First-principles data

Crystal; Symmetry; Method; Electron band mass [m0]
calcium peroxide (CaO₂); I4/mmm, no. 139; GLLB-SC; 1.74